When an O atom (neighbours Ga at 1.77 Å (which has 4 O), Ga at 1.79 Å (4 O); 2.46 Å from the defect) at an O vacancy (charge 0; the missing O was bonded to 1 In, 2 Ga and 1 Zn; nearest metals Ga at 1.6 Å, In at 2.1 Å, Ga at 2.2 Å, Zn at 2.5 Å and Ga at 2.9 Å) in low-density amorphous InGaZnO4 (4.75 g/cm³) is calculated with LAK ΔSCF on r²SCAN geometries (remark: not checked against measurements; a learned potential made the glass), the ΔE_B(O 1s) with respect to the pristine-film O average is -0.95 eV.